First-principles data

Calculations on randomly placed Hf atoms on Cu sites in Cu in Fm-3m (12.0 per 100 lattice sites) with PBEsol yield a typical nearest-neighbour Hf–Hf separation of 2.96 Å, a typical distance d(Hf–Cu) to the closest Cu atom of 2.59 Å and a typical nearest-neighbour Cu–Cu separation of 2.47 Å.